{"formula": "Sc₆SbAs₃S₂", "sg": "P1̄", "case": "W incorporated on the Sc sublattice (W_{Sc}) (next to 3 As, 2 S and 1 Sb), on 1 of 18 sublattice sites", "xc": "PBEsol", "remark": "doubtful: this method may have relaxed the cell to another structure than the given one", "substitution energy [eV]": 4.58}
{"formula": "AlB2-type ScB2", "sg": "P6/mmm", "case": "Ga substituting for B, 1 in 16", "xc": "PET-OMat-S (machine-learned potential)", "substitution energy [eV]": 2.37}
{"formula": "CaLaPt4", "sg": "F-43m", "case": "Au substituting for Pt, 1 in 16", "xc": "r2SCAN+rVV10", "substitution energy [eV]": 0.59}
{"formula": "Y2AuIn8", "sg": "Cmmm", "case": "Zr substituting for Y, 1 in 6", "xc": "PET-OMat-S (machine-learned potential)", "substitution energy [eV]": 1.11}
{"formula": "PtS", "sg": "P4₂/m", "case": "Hf incorporated on the Pt sublattice (Hf_{Pt}) (site 1 of 3), on 1 of 16 sublattice sites", "xc": "PBEsol", "substitution energy [eV]": -1.54}
{"formula": "MoVC", "sg": "Pca2₁", "case": "B incorporated on the C sublattice (B_{C}), on 1 of 8 sublattice sites", "xc": "r2SCAN", "substitution energy [eV]": 0.50}
{"formula": "ZrNi2Si2", "sg": "I4/mmm", "case": "Co substituting for Si, 1 in 10", "xc": "SevenNet-0 (machine-learned potential)", "substitution energy [eV]": 1.59}
{"formula": "RuVTa₆", "sg": "I4/mmm", "case": "Ag incorporated on the Ru sublattice (Ag_{Ru}), on 1 of 4 sublattice sites", "xc": "rev-vdW-DF2", "remark": "doubtful: it includes the strain energy of another functional's geometry", "substitution energy [eV]": 2.32}
{"formula": "PdAuNiSn2", "sg": "P3m1", "case": "Sb substituting for Sn (next to 3 Ni and 3 Pd), 1 in 12", "xc": "PBEsol", "substitution energy [eV]": 0.37}
{"formula": "2H-NbS2", "sg": "P63/mmc", "case": "Pd substituting for Nb, 1 in 8", "xc": "vdW-DF-cx", "substitution energy [eV]": 2.98}
{"formula": "orthorhombic CuSrO₂", "case": "Rb incorporated on the Sr sublattice (Rb_{Sr}), on 1 of 8 sublattice sites", "xc": "r2SCAN", "substitution energy [eV]": 3.41}
{"formula": "In4P2AsSb", "sg": "I-42m", "case": "Si substituting for As, 1 in 4", "xc": "PET-OMat-S (machine-learned potential)", "substitution energy [eV]": 1.31}
{"formula": "FeAsO₄", "sg": "C2", "case": "Co incorporated on the Fe sublattice (Co_{Fe}), on 1 of 4 sublattice sites", "xc": "SCAN+rVV10", "remark": "doubtful: it includes the strain energy of another functional's geometry", "substitution energy [eV]": 1.36}
{"formula": "LuLi₂KSb₂", "sg": "P3̄m1", "case": "Mg incorporated on the Li sublattice (Mg_{Li}), on 1 of 18 sublattice sites", "xc": "optB88-vdW", "remark": "doubtful: it includes the strain energy of another functional's geometry", "substitution energy [eV]": 1.06}
{"formula": "AlRu₂Nb", "sg": "Fm3̄m", "case": "Ca incorporated on the Nb sublattice (Ca_{Nb}), on 1 of 8 sublattice sites", "xc": "r2SCAN", "substitution energy [eV]": 3.29}
{"formula": "Ag2Ga2S3Te", "sg": "C2", "case": "Sn substituting for Ga, 1 in 8", "xc": "LDA", "remark": "doubtful: it includes the strain energy of another functional's geometry", "substitution energy [eV]": 1.43}
{"formula": "Pd₂Ca₅Ge", "sg": "Fmmm", "case": "Ni incorporated on the Pd sublattice (Ni_{Pd}), on 1 of 8 sublattice sites", "xc": "r2SCAN+rVV10", "substitution energy [eV]": 1.45}
{"formula": "Cu₆AgIr", "sg": "P4/mmm", "case": "Mg incorporated on the Ag sublattice (Mg_{Ag}), on 1 of 4 sublattice sites", "xc": "HSE06", "substitution energy [eV]": -0.54}
{"formula": "NiP₂", "sg": "Pnnm", "case": "Co incorporated on the Ni sublattice (Co_{Ni}), on 1 of 8 sublattice sites", "xc": "PET-OMat-S (machine-learned potential)", "substitution energy [eV]": -0.37}
{"formula": "high-pressure clinoenstatite (MgSiO₃)", "case": "Cr incorporated on the Si sublattice (Cr_{Si}), on 1 of 8 sublattice sites", "xc": "r2SCAN", "substitution energy [eV]": 3.33}
{"formula": "W₂N₃", "sg": "Cm", "case": "Mo incorporated on the W sublattice (Mo_{W}) (site 1 of 3), on 1 of 12 sublattice sites", "xc": "PET-OMat-S (machine-learned potential)", "substitution energy [eV]": -0.14}
{"formula": "GeSe2", "sg": "I-42d", "case": "Li substituting for Ge, 1 in 10", "xc": "HSE06", "remark": "doubtful: it includes the strain energy of another functional's geometry", "substitution energy [eV]": 2.24}
{"formula": "RuTa₂", "sg": "P3̄m1", "case": "Hf incorporated on the Ta sublattice (Hf_{Ta}) (next to 5 Ru and 3 Ta), on 1 of 24 sublattice sites", "xc": "PBEsol", "substitution energy [eV]": -0.21}
{"formula": "Pt₂YLa", "sg": "Amm2", "case": "Ca incorporated on the La sublattice (Ca_{La}), on 1 of 6 sublattice sites", "xc": "GAM", "substitution energy [eV]": 0.50}
{"formula": "CuK₂Rb₃Sb₂", "sg": "R3̄m", "case": "Ra incorporated on the Rb sublattice (Ra_{Rb}) (next to 3 Cu, 4 K, 4 Rb and 3 Sb), on 1 of 12 sublattice sites", "xc": "TM", "remark": "doubtful: it includes the strain energy of another functional's geometry", "substitution energy [eV]": 0.40}
{"formula": "hexagonal WSi2", "sg": "P6222", "case": "Tl substituting for Si, 1 in 18", "xc": "PBEsol", "substitution energy [eV]": 3.48}
{"formula": "La3Ni7Cu2", "sg": "C2/m", "case": "Co substituting for Ni (6-fold site), 1 in 21", "xc": "PBEsol", "substitution energy [eV]": 0.46}
{"formula": "Ti₂SiAs₃", "sg": "P4̄m2", "case": "Ta incorporated on the Ti sublattice (Ta_{Ti}), on 1 of 8 sublattice sites", "xc": "PBEsol", "substitution energy [eV]": 0.64}
{"formula": "tetragonal rutile VO₂", "case": "P incorporated on the O sublattice (P_{O}), on 1 of 16 sublattice sites", "xc": "PBEsol", "substitution energy [eV]": 5.77}
{"formula": "CdPbS₂", "sg": "P1", "case": "Zn incorporated on the Cd sublattice (Zn_{Cd}) (site 3 of 3), on 1 of 6 sublattice sites", "xc": "r2SCAN", "remark": "doubtful: it includes the strain energy of another functional's geometry", "substitution energy [eV]": 0.33}
{"formula": "HgCu₂SiS₄", "sg": "Pmn2₁", "case": "Pt incorporated on the Hg sublattice (Pt_{Hg}), on 1 of 4 sublattice sites", "xc": "HSE06", "substitution energy [eV]": 1.36}
{"formula": "AlInZr₆", "sg": "Pm3̄", "case": "Ge incorporated on the Al sublattice (Ge_{Al}), on 1 of 4 sublattice sites", "xc": "LDA", "remark": "doubtful: it includes the strain energy of another functional's geometry", "substitution energy [eV]": -0.48}